DFT results

Ta2NiAl3 [R-3m]; HSE06; density of electronic states g(E) within roughly 0.4 eV on either side of the Fermi level 0.392 states/eV per atom
Na₃BrI₂ [Immm], v_Na⁰ defect (site 2 of 2), 30-atom cell, from the pure elements; PET-OMat-S (machine-learned potential); energy of formation 2.61 eV
Sc₃AsS₂ [P-3m1], (10-10) slab, 9.6 Å film; HSE06 (remark: doubtful: it includes the strain energy of another functional's geometry); surface energy per unit area 1.17 J/m²
VWPd₄ [P4/mmm], (110) slab, 5.8 Å film; PET-OMAD-S (machine-learned potential); surface energy per unit area 2.23 J/m²
AuGa [P6₃/mmc], (10-10) slab, 10.0 Å film; HSE06; density of electronic states g(E) within roughly 0.2 eV on either side of the Fermi level 0.377 states/eV per atom
Li₂TeI₆, 2D sheet; HISS; ionisation energy 7.11 eV
PdNi2Zn3 [P4/mmm], (110) surface, 3.9 Å film; r²SCAN; surface energy per unit area 1.64 J/m²
HgTl4S2 [P-1]; vdW-DF-C09 (remark: doubtful: it includes the strain energy of another functional's geometry); formation enthalpy -0.26 eV per atom
SnSi₈C [Cm], (010) slab, 3.7 Å film; HISS; E_vac − E_CBM 4.24 eV
PbO₂ [Pnma], Re_Pb defect, 1 in 8; PET-MAD-S 1.6 (machine-learned potential); energy of substitution -4.08 eV
In₆GaSb₇ [P1], Oᵢ⁰ defect, 28-atom cell, from the pure elements; MACE-MPA-0 (machine-learned potential); energy of formation -1.40 eV
MgYSc₂Cu₄ [R-3m], v_Sc⁰ defect, 32-atom cell, from the pure elements; r²SCAN; energy of formation 2.24 eV
CuZn₈ [I4/mmm], (100) slab, 8.0 Å film; r²SCAN; surface energy per unit area 0.96 J/m²
2H-NbS₂, Br_S defect, 25% Br; r2SCAN+rVV10; lattice parameter a 3.355 Å; lattice parameter c 12.33 Å; average distance from the dopant site to its 3 nearest neighbors 2.653 Å; relative change in volume per atom 3.401 %
Mn2O3 [Ia-3], neutral O vacancy, 40-atom cell; r²SCAN; cell spin magnetic moment 64 μB; maximum local spin moment 3.750 μB
BaFeS₂O₈ [P-3], v_O⁰ defect (4-fold site), 36-atom cell; r²SCAN; average outward relaxation of the first-neighbor shell around the defect -0.122 Å; maximum atomic displacement in the host lattice 0.148 Å
NbNi₂Zn₃ [P4/mmm]; r²SCAN; density of electronic states g(E) within roughly 0.2 eV on either side of the Fermi level 0.482 states/eV per atom
Ta₈Mo [I4/mmm], Cᵢ⁰ defect, 27-atom cell; PBEsol (remark: doubtful); density of electronic states g(E) within roughly 0.4 eV on either side of the Fermi level 1.015 states/eV per atom
IrRh₄ [I4/m], (110) slab, 4.2 Å film; EV93; E_vac − E_F 3.96 eV
ZrTa₅Nb₄ [P4/mmm], (110) slab, 9.3 Å film; LDA (remark: doubtful: it includes the strain energy of another functional's geometry); surface energy per unit area 2.51 J/m²
Ta₅Ru₆Pt [Immm], (001) slab, 12.7 Å film; r²SCAN; surface energy per unit area 2.88 J/m²
TiW₄ [I4/m], (101) slab, 8.6 Å film; PBEsol; calculated band gap 0.00 eV
Nb₂PtNi [P4/mmm], Zn_Ni defect, 1 in 8; r²SCAN; density of electronic states g(E) within roughly 0.4 eV on either side of the Fermi level 0.669 states/eV per atom
MgZrTiO₅ [C2/m]; rigid-ion Morse (force field); lowest optical phonon frequency at Γ (imaginary shown as negative) 91.22 cm^-1